Computed values

r2SCAN predicts that KRhSe2 (R-3m) has a hole effective mass (harmonic mean over directions) of 1.272 mₑ.
LDA gives Ba2MnO3 (#71) (lattice fixed to that of Sr2MnO3) a net magnetic moment μ of 0.52 μB/atom.
DD-r2SCANH gives Li2Mg2SbP (#99) a calculated energy gap of 1.69 eV.
PBEsol predicts that AgCuAl2S4 (#121) has a hole effective mass (harmonic mean over directions) of 0.535 mₑ, a Hill-averaged shear modulus G_H of 27.07 GPa, a Hill-averaged Young's modulus of 73.32 GPa, a C11 of 107.6 GPa, a C12 of 75.85 GPa and a C13 of 70.98 GPa.
HSEsol+SOC predicts that V3Nb3Ir2 (#155) has a calculated energy gap of 0.00 eV.
SCAN gives SnGeSSe3 (#156) a calculated energy gap of 0.27 eV.
PBEsol predicts that SbAlF6 (#148) has a C33 of 58.81 GPa, a C44 of 38.53 GPa, a VRH Poisson's ratio of 0.006, a polycrystalline longitudinal sound velocity of 3.439 km s⁻¹, a polycrystalline transverse sound velocity of 2.425 km s⁻¹ and a θ_D from elastic constants of 323.0 K.
HSE06 gives SrCu5 (F-43m) a density of states within about 0.2 eV of the Fermi energy of 0.473 states/eV per atom.
HSE06 predicts that MgZn4S3Se2 (#160) (under uniaxial strain of +3.6% in the [1-100] direction) has a calculated direct gap E_g,dir of 2.461 eV, a total energy per atom referenced to zero strain of 6.917 meV per atom and a uniaxial stress σ (positive in tension) of 2.864 GPa.
HSE06 gives wurtzite magnesium sulphide (#186) a frequency of the highest optical mode at Γ in the computed cell of 352.0 cm^-1.
G0W0+BSE gives MgAl2TiO6 (#146) (under uniaxial strain of -1.2% in the [0001] direction) a binding energy E_bind of the lowest momentum-direct exciton of 1.289 eV, a spectral position of the lowest-energy bright exciton of 5.338 eV and a n at 589 nm including e–h interaction of 1.944.
r2SCAN+D3(BJ)-ATM predicts that LiSbS2 (#62) has an average electron effective mass of 0.42 mₑ.